compound & space group & case & method & remark & work function φ [eV] \\
\hline
Pd$_{2}$In & Pnma & (001) face, 4.1 Å slab & HSE06 & - & 4.43 \\
Sc$_{3}$As$_{2}$S & Immm & (010) face, 8.0 Å slab & MS-PBEl & - & 3.23 \\
LaYAsSb & R3m & (11$\bar{2}$0) face, 10.8 Å slab & AM05 & - & 3.34 \\
Mg$_{6}$CuZn & I4/mmm & (100) face, 8.8 Å slab & HISS & - & 3.87 \\
Pt$_{8}$Te & I4/mmm & (001) face, 7.9 Å slab & r2SCAN & - & 5.39 \\
Rb$_{2}$TiF$_{5}$ & Immm & (010) face, 15.8 Å slab & r²SCAN+D3(BJ)-ATM & - & 2.47 \\
WSi$_{2}$C$_{3}$ & - & (010) film, ca. 14 Å thick, in the ordered crystal's own setting, outermost C sites occupied by Sn & optB86b-vdW & - & 4.15 \\
IrPt$_{4}$Pd$_{3}$ & I4/mmm & (100) face, 9.7 Å slab & r²SCAN+SOC & - & 5.39 \\
LuCu$_{2}$Si$_{2}$ & I4/mmm & (100) face, 3.9 Å slab & HSE06 & - & 4.13 \\
Nb$_{2}$VC$_{2}$ & - & (001) film, ca. 11 Å thick, in the ordered crystal's own setting, outermost V sites occupied by Ta & HSE06 & - & 3.00 \\
ZrNbNiP & P2$_{1}$/m & (010) face, 3.6 Å slab & HSE06 & doubtful & 3.32 \\
Sc$_{6}$Sn$_{2}$O & - & (0001) film, slab thickness of about 10 Å, surface indexed in the ordered cell & HSE06 & - & 3.92 \\
Mg$_{4}$In$_{3}$Ga$_{2}$ & C2/m & (110) face, 8.0 Å slab & r2SCAN & doubtful: the cells may differ in a second way, such as a distortion that only some of them made, so their differences needn't come from the stated change & 4.05 \\
Hf$_{2}$V$_{3}$Fe & P6$_{3}$/mmc & (10$\bar{1}$0) face, 4.4 Å slab & PBEsol & - & 3.66 \\
MnPd$_{2}$In & Fm$\bar{3}$m & (110) face, 8.9 Å slab & AM05 & - & 4.28 \\
Ta$_{3}$WRu$_{2}$ & Imma & (001) face, 13.4 Å slab & r2SCAN & - & 4.79 \\
CsPo & P6$_{3}$/mmc & (11$\bar{2}$0) face, 6.2 Å slab & PBEsol+D3 & doubtful & 1.56 \\
Mg$_{4}$PtSi$_{2}$ & R$\bar{3}$m & (11$\bar{2}$0) face, 6.6 Å slab & r2SCAN & - & 3.95 \\
Y$_{3}$ScAg$_{2}$ & P4/mmm & (110) face, 10.0 Å slab & HSE06 & - & 3.08 \\
Ti$_{3}$TaGa$_{2}$C$_{2}$ & P3m1 & (11$\bar{2}$0) face, 7.6 Å slab & HSE06 & - & 3.19 \\
Y$_{2}$HfGa$_{2}$ & - & (100) film, ca. 14 Å thick, in the ordered crystal's own setting, outermost Ga sites occupied by In & HSE06 & - & 3.55 \\
Zr3TiS8 & - & As substituting for S (next to 1 Ti and 2 Zr) in a sheet, 1 in 24 & HSE06 & doubtful: the k-mesh, or the interpolation on it, may be too coarse & 6.42 \\
Y3Zn2Ga & P4/mmm & (110) surface, 9.9 Å film & HSE06 & - & 3.64 \\
NbRh2Zn & I4/mmm & (100) surface, 4.0 Å film & r2SCAN & - & 4.66 \\
Ta2W4Mo & Cm & (010) surface, 6.7 Å film & PBEsol & - & 4.82 \\
PtNiO$_{2}$ & R$\bar{3}$m & (11$\bar{2}$0) face, 8.5 Å slab & N12 & not the ground state & 4.66 \\
Y3Ag2Al & P-3m1 & (10-10) surface, 13.1 Å film & HSE06 & - & 2.90 \\
HfNb$_{5}$C$_{4}$ & C2/m & (100) face, 13.2 Å slab & r²SCAN+SOC & - & 4.24 \\
PtPd2Ge4 & R-3m & (11-20) surface, 3.9 Å film & PBEsol & - & 4.74 \\
orthorhombic barium vanadium sulfide & - & (010) face, 17.1 Å slab & HSEsol & doubtful: this k-mesh is coarse for a metal & 3.94 \\
Mg$_{8}$La & I4/mmm & (110) face, 6.8 Å slab & HSEsol & - & 3.42 \\
Nb5Ga3 & - & (101) film, about 11 Å thick, with Ta for the outermost Nb & HISS & - & 4.24 \\